a free-standing (-111) film of 6 cation layers cut from monoclinic (P21/c) HfO2, with 2 H2O taken up on each face per 44 Å² cell by one-shot HSE06 on r²SCAN+rVV10 orbitals and geometries (remark: not checked against measurements; sensitive to the arrangement of H; the k-mesh can miss a band edge) → mean IE of the two faces 7.24 eV, average electron affinity (EA) of the top and bottom surfaces 1.43 eV, calculated VBM–CBM gap (counting any surface states) 5.81 eV
free-standing HfO$_{2}$ slab (parent phase: polar orthorhombic Pca21, orientation: (100), cation layers: 6), polar axis c, 1×2 cell, bare, doped with 1 Y for Hf and 1 interstitial H per 51 Å² cell, dopants in the middle layers by one-shot HSE06 on r²SCAN+rVV10 orbitals and geometries (remark: not checked against measurements; the doped film is only metastable; the k-mesh can miss a band edge) → ionisation energy I measured to the upper of the slab's two vacuum levels 8.45 eV, ionization energy of the surface with the lower vacuum level 8.20 eV, electron affinity referenced to the higher of the slab's two vacuum levels 3.02 eV, E$_{vac}$ − E$_{CBM}$ on the side where the vacuum level is lower 2.77 eV, calculated VBM–CBM gap (counting any surface states) 5.43 eV
free-standing (100)-cut slab of CaF₂-type CeO$_{2}$ (Fm-3m) containing 6 cation planes, with 1 × (O replaced by 2 Cl) on each face per 29 Å² cell by HSE06 on r²SCAN+rVV10 geometries (remark: this method missed its lab check; the k-mesh can miss a band edge) → bulk-referenced ionization potential (average of the two surfaces) 9.86 eV
t-Hf$_{0.5}$Zr$_{0.5}$O$_{2}$ (100) slab in vacuum (P42/nmc, 8 cation layers), indexed on a 3.6 × 3.6 × 5.2 Å cell, Hf and Zr in alternate planes, with 1 × (O added as a peroxide) on each face per 37 Å² cell by HSE06 on r²SCAN+rVV10 geometries (remark: this method missed its lab check; it may have no barrier to the lower form; only metastable; the k-mesh can miss a band edge) → bulk-referenced ionization potential on the side with the higher vacuum level 7.71 eV, ionisation energy I from bulk E$_{v}$ at the face with lower E$_{vac}$ 7.68 eV